Task: estimate the HSE06 result for Zn7HfTaO4N5 in Cc.
Answer: computed band gap 2.73 eV

Task: estimate the r2SCAN result for Lu2OsAl3 in P63/mmc.
Answer: density 9.45 g/cm³, energy above competing phases -129 meV/atom, cohesive energy 5.24 eV/atom and states at Fermi level 0.55 per eV per atom